Computed values

Task: estimate the r²SCAN+U result for CrO$_6$SbTi (space group Cmm2).
Answer: bulk modulus 225 GPa

Task: estimate the r²SCAN+rVV10 result for ordered Ga$_{0.2}$Al$_{0.8}$As (space group P2$_1$).
Answer: bulk modulus 77 GPa

Q: What does r2SCAN give for CsCl-type OsZr?
A: The bulk modulus is 220 GPa.

Task: estimate the r2SCAN result for CaYAlO$_4$ (CALYO) (space group Pnma).
Answer: bulk modulus 133 GPa

Task: estimate the r2SCAN result for MoN$_8$Ti$_7$ (space group P4/mmm).
Answer: bulk modulus 296 GPa

Q: What does r²SCAN+U give for gurimite (barium orthovanadate)?
A: The bulk modulus is 79 GPa.

Q: What does LDA give for La$_6$Rh$_5$ (space group P$\bar{3}$1m)?
A: The bulk modulus is 80 GPa.

Q: What does r²SCAN+rVV10 give for Ge$_7$HfSe$_{24}$Si$_4$ (space group P1)?
A: The bulk modulus is 24 GPa.

Task: estimate the r2SCAN result for CoNi$_2$Zn (space group P4/mmm).
Answer: bulk modulus 185 GPa

Task: estimate the r2SCAN result for Ca2ScAlO5 (space group Pnma).
Answer: bulk modulus 127 GPa

Task: estimate the r2SCAN result for Na$_2$Ti$_4$O$_9$ (sodium tetratitanate) (space group C2/m).
Answer: bulk modulus 127 GPa

Q: What does r2SCAN give for F$_{32}$Mg$_{10}$RuZn$_5$ (space group Pmmm)?
A: The bulk modulus is 110 GPa.